DFT results

KCuPd2O4 (space group P42/mmc) | DFT-r2SCAN | atomic volume: 12 Å³/atom
CrV(BO3)2 (space group R-3) | DFT-HSE06 | largest atom-resolved magnetic moment: 2.51 Bohr magnetons | magnetisation μ_0M: 0.66 T | energy advantage of parallel spin alignment over the best alternative arrangement: 4 meV per magnetic atom
post-perovskite CaPtO3 | r2SCAN+rVV10 | calculated density: 8.32 g cm⁻³ | formation energy ΔE_cp relative to the most competing phases: -36 meV/atom | cohesive energy E_c: 5.23 eV atom⁻¹
CsMn2Cd2As3 (space group P63/mmc) | r2SCAN+rVV10 | ΔH_f: -0.4 eV atom⁻¹